Computed values

- clean TiN (100) facet, reaction Ru(EtCp)2 → C14H17Ru* + H* (by C-H scission, on the surface's metal atoms; Ru(EtCp)2 = bis(ethylcyclopentadienyl)ruthenium) at a full inhibitor layer of (dimethylamino)dimethyl(octyl)silane (bound by SiMe2(nOct)(NMe2) → SiC12H28N* + ½ H2; 1.1 per nm²), less one molecule per cell,, 1.78 nm² supercell, gas pressure 10 Pa: transition-state theory on rev-vdW-DF2//r2SCAN+rVV10 (remark: not checked against measurements; its electronic state is in doubt; with estimated vibrations) Arrhenius activation energy of the reaction from the adsorbed state (250 °C) 1.41 eV, log10 of the rate constant of the reaction from the adsorbed state in s⁻¹ (250 °C) -0.1, log10 of the reverse rate constant in s⁻¹ (250 °C) 6.5, log10 of the reaction probability per collision (250 °C) -8.9
- amorphous HfO2 with 6.7 OH per nm², reaction O-H* + HfCp(OMe)3 → O-Hf(C5H5)(OMe)2* + MeOH (HfCp(OMe)3 = (cyclopentadienyl)trimethoxohafnium) at a full inhibitor layer of (dimethylamino)trimethylsilane (bound by SiMe3(NMe2) + H* → SiC3H9* + C2H7N; 2.5 per nm²), less one molecule per cell,, 1.19 nm² cell, gas at 10 Pa: transition-state theory on rev-vdW-DF2//r2SCAN+rVV10 (remark: not checked against measurements; one patch of a glass that a learned potential made; with estimated vibrations) Arrhenius activation energy of the reaction from the adsorbed state (250 °C) 0.81 eV, log10 of the rate constant of the reaction from the adsorbed state in s⁻¹ (250 °C) 5.3, log10 of the reaction probability per collision (250 °C) -7.3
- amorphous SiO$_{2}$ surface with an OH density of 4.1 nm⁻², reaction O-H* + HfCl4 → O-HfCl3* + HCl at a full inhibitor layer of (dimethylamino)dimethyl(3,3,3-trifluoropropyl)silane (bound by SiMe2(C2H4CF3)(NMe2) + H* → SiC5H10F3* + C2H7N; 2.1 per nm²), less one molecule per cell,, 1.45 nm² supercell, gas pressure 10 Pa: transition-state theory on r2SCAN+rVV10 (remark: not checked against measurements; one patch of a glass that a learned potential made; the slab has a lower form; with estimated vibrations) Arrhenius activation energy of the reaction from the adsorbed state (250 °C) 0.61 eV, log10 of the prefactor of the reaction from the adsorbed state in s⁻¹ (250 °C) 13.1, log10 of the rate constant of the reaction from the adsorbed state in s⁻¹ (250 °C) 7.2, log10 of the reverse rate constant in s⁻¹ (250 °C) 10.0, Arrhenius activation energy of desorption of the gaseous product (250 °C) 0.35 eV, log10 of the prefactor of desorption of the gaseous product in s⁻¹ (250 °C) 15.6
- bare W(110) surface, reaction Ru(EtCp)2 → C14H17Ru* + H* (by C-H scission; Ru(EtCp)2 = bis(ethylcyclopentadienyl)ruthenium) at a full inhibitor layer of aniline (bound by aniline → C6H6N* + ½ H2; 2.7 per nm²), less one molecule per cell,, 1.48 nm² supercell, gas pressure 10 Pa: transition-state theory on r2SCAN+rVV10 (remark: not checked against measurements; a higher saddle may lie on the way; a spectator ligand has slipped on or left its metal; an unconfirmed saddle; with estimated vibrations) Arrhenius activation energy of the reaction from the adsorbed state (250 °C) 0.47 eV, log10 of the prefactor of the reaction from the adsorbed state in s⁻¹ (250 °C) 12.6, log10 of the rate constant of the reaction from the adsorbed state in s⁻¹ (250 °C) 8.1, log10 of the reverse rate constant in s⁻¹ (250 °C) 4.3, log10 of the reaction probability per collision (250 °C) -0.6